{"formula": "trigonal K₂₄Al₂Si₂Sb₆P₆Te", "sg": "P3̄, #147", "xc": "r2SCAN", "B_0 [GPa]": 13}
{"formula": "rhombohedral Fr₂HgO₂", "sg": "R3̄m, #166", "xc": "HSE06", "calculated band gap E_g [eV]": 3.10}